First-principles data

DFT-HSE06 gives Li2PbGeSe2S2 (Fmm2) a calculated E$_{gap}$ of 2.69 eV.

DFT-HSE06 gives YNbS$_{4}$ (P2/c) (in the unit cell of LaNbS$_{4}$) a calculated E$_{gap}$ of 1.59 eV.

DFT (LDA) predicts that Sn3Si6C (Imm2) (at 2 GPa) has a calculated E$_{gap}$ of 0.00 eV.

SCAN predicts that NaBaSb (P4/nmm) (in the unit cell of NaBaAs) has a calculated E$_{gap}$ of 0.35 eV.

HISS+SOC gives AlSbO4 (P21) a calculated E$_{gap}$ of 6.18 eV.

In the lab, ZnGeN2 (Pna21) shows a band gap of 3.3 eV (approximate value). DD-RSH-CAM predicts that orthorhombic zinc germanium nitride has a calculated E$_{gap}$ of 3.87 eV.

DFT-HSE06 predicts that ordered PdIn$_{0.5}$Al$_{0.5}$ (P4/mmm) has a calculated E$_{gap}$ of 0.00 eV.

revPBE0+SOC gives ordered Al$_{0.8}$Ga$_{0.2}$N (Immm) (under biaxial strain of -3.6% in the (001) plane, other dimensions fixed) a calculated E$_{gap}$ of 5.66 eV.

GW (G₀W₀@HSE06) predicts that LiY$_{2}$AuO$_{2}$Te$_{2}$ (P-4m2) (uniaxially strained by +2.4% along [100]) has a calculated E$_{gap}$ of 1.65 eV.

DD-r2SCANH predicts that CaMgSeS (Amm2) has a calculated E$_{gap}$ of 4.47 eV.

rev-vdW-DF2 predicts that CdHgS2 (P3m1) (remark: doubtful: the gap is so narrow that the bands may be crossed or inverted) has a calculated E$_{gap}$ of 0.05 eV.

DFT-HSE06 gives ordered Sn$_{0.5}$Si$_{0.5}$O$_{2}$ (Cmmm) a calculated E$_{gap}$ of 4.11 eV.